First-principles data

- MoNbSe2S2 in P-6m2, No. 187, superlattice, 2/2 stacking: PBE+D3(BJ) (remark: doubtful) density of states within about 0.4 eV of the Fermi level 0.425 states/eV per atom